First-principles data

CrZrTaC3 (Imm2), Cl(C) (site 3 of 3), 1 in every 15 substituted by HSE06 → density of states within about 0.4 eV of the Fermi energy 0.127 states/eV per atom, spin polarisation of the electronic states near the Fermi level -42.79 %, net magnetic moment of the simulation cell (spin only) 11.99 μB, largest single-site spin moment (m_max) 2.474 μB
SrNiSi2, film with its surfaces parallel to the (11-20) planes, around 10 Å in thickness, indices relative to the ordered structure's axes by PBEsol → a-axis length 6.170 Å, cell parameter along the b axis 6.750 Å, mean nearest-neighbour distance 2.490 Å, thickness d from the bottommost to the topmost atom 8.371 Å
VAu5 (P2/m) by AM05 → net magnetization 0.47 Bohr magnetons per atom
Y3Sc2AlN6 (C2/m) by PET-OMat-S (machine-learned potential) → formation energy per atom -1.62 eV/atom
tin monosulfide (Cmc21), free-standing 2D crystal, thickness 1 layer by rVV10 → conduction band minimum below the vacuum level 3.24 eV [lab value: SnS (Pnma): electron affinity = 3.65 eV (single crystal, 300 K, XPS and IPES)]
NbWPd2Si2 (P21/m), Cd substituting for Pd (site 1 of 2), 1 in 8 by HSE06 → density of states within about 0.4 eV of the Fermi energy 0.331 states/eV per atom
ZnVO3(001) surface (P-1), 10.0 Å thin film by MS1 → ionization potential 5.49 eV
InGaSe3 (Cc) by r²SCAN → Debye temperature (elastic) 199.1 K
Cu2SiS3, film with its surfaces parallel to the (010) planes, around 11 Å in thickness, indices relative to the ordered structure's axes by rev-vdW-DF2 → ionization potential 4.84 eV
CrAu12In3 (P4/mmm), neutral V(Au) (site 4 of 5), 32-atom supercell, elemental reference states by r2SCAN+rVV10 (remark: doubtful: it includes the strain energy of another functional's geometry) → formation enthalpy 0.72 eV
SrRh2Al2 (P4/nmm) by r²SCAN → density of states within about 0.2 eV of the Fermi energy 0.410 states/eV per atom
Ba8Mg (I4/mmm) by r²SCAN → density of states within about 0.4 eV of the Fermi energy 1.371 states/eV per atom
CaMg3La2Pt4 (C222) by r²SCAN → formation energy per atom -0.92 eV/atom
tungstenite (tungsten disulfide) (P63/mmc), Au(W), 1 in every 8 substituted by vdW-DF-C09 (remark: doubtful) → ΔE_sub 6.62 eV
Lu5Ir2 (C2/c) by r2SCAN+SOC (remark: doubtful: it includes the strain energy of another functional's geometry) → formation energy per atom -0.76 eV/atom
Zr8C3N4 (C2/m), neutral V(C) (site 2 of 2), cell size N_atoms = 30 by r²SCAN → mean radial displacement of the defect's first coordination shell (positive outward) 0.064 Å, maximum atomic displacement in the host lattice 0.070 Å
titanium monoxide (P-62m), Ga(Ti) (6-fold site), 1 in every 18 substituted by r2SCAN+D3(BJ) → density of states within about 0.4 eV of the Fermi energy 0.151 states/eV per atom
Y6MnSn2 (P-62m) by HSE06 → density of states within about 0.2 eV of the Fermi energy 0.454 states/eV per atom, spin polarisation of the electronic states near the Fermi level -66.74 %, largest single-site spin moment (m_max) 4.403 μB
V (Im-3m), Ag substituting for V, 1 in 54 by r²SCAN → a-axis length 2.988 Å, average nearest-neighbor distance at the 8-coordinate dopant site 2.715 Å, ΔV/V (per-atom volumes) 0.628 %
Ta2VC2, film with its surfaces parallel to the (11-20) planes, around 9 Å in thickness, indices relative to the ordered structure's axes, outermost Ta exchanged for Nb by r²SCAN → net magnetization 0.08 Bohr magnetons per atom
MgMnO2 (P21/m), neutral Mn(Mg) (site 2 of 2), cell size N_atoms = 32 by r²SCAN → net magnetic moment of the simulation cell (spin only) 5 μB, largest single-site spin moment (m_max) 4.466 μB
Mg4Au2Ag3 (P-3m1), Cd(Ag) (14-fold site), 1 in every 12 substituted by r²SCAN → a-axis length 4.620 Å, c 8.695 Å, average nearest-neighbor distance at the 14-coordinate dopant site 3.092 Å, ΔV/V (per-atom volumes) 0.697 %
HfZr5P6 (C2/m), W(Zr) (site 3 of 3), 1 in every 15 substituted by AM05 → density of states within about 0.4 eV of the Fermi energy 0.518 states/eV per atom
La2RhCo3As4 (P-4m2) by OFR2 → density of states within about 0.4 eV of the Fermi energy 0.581 states/eV per atom, spin polarisation of the electronic states near the Fermi level 7.05 %, largest single-site spin moment (m_max) 0.864 μB
MgRh2Si(001) surface (Cmcm), 14.0 Å thin film by r²SCAN → WF 3.95 eV
Sr3Fe2CoO9 (P-3m1), Ta(Sr) (site 1 of 2), 1 in every 9 substituted by r²SCAN → spin polarisation of the electronic states near the Fermi level -20.04 %, net magnetic moment of the simulation cell (spin only) 24.64 μB, largest single-site spin moment (m_max) 3.168 μB
Sc2Cu2Bi(101) surface (P4/mbm), 10.0 Å thin film by HISS → calculated band gap 0.00 eV
A15 Nb3Ir, Lu(Ir), Lu doping level: 6.25% by MS0 → density of states within about 0.4 eV of the Fermi energy 0.697 states/eV per atom
TaMoWAl (I4/mmm) by optB88-vdW → density of states within about 0.4 eV of the Fermi energy 0.919 states/eV per atom, ΔH_mix relative to Ta2WAl (P4/mmm) and Mo2WAl (P4/mmm) 47.32 meV/atom
ordered Hf0.75Zr0.25Ru (Pmmm), neutral V(Ru) (next to 8 Hf), 32-atom supercell, elemental reference states by r2SCAN+D3(BJ) → formation enthalpy 2.69 eV
Ag2HgSiSeTe3 (Cm) by HISS → calculated band gap 1.15 eV
Ba5SnGe2 (Fmmm), Ca(Ba) (14-fold site), 1 in every 20 substituted by BEEF-vdW (remark: doubtful: it includes the strain energy of another functional's geometry) → ΔE_sub -0.02 eV